{"formula": "near-interface W_In in an a-Al2O3/a-In3GaZn2O8 stack", "case": "depth in a-In3GaZn2O8 = 2.5 Å, relative to interface 1", "xc": "TASK", "remark": "one site in one model; the glass itself may hold the carrier; the same calculation in HSE06 missed its lab check", "(+3/+2) charge transition level above the a-In3GaZn2O8 VBM [eV]": 1.66}